DFT results

MS0 gives FrRb2Ag3P2 in R-3m, rhombohedral (remark: doubtful) a hole effective mass (harmonic mean over directions) of 0.711 m_e.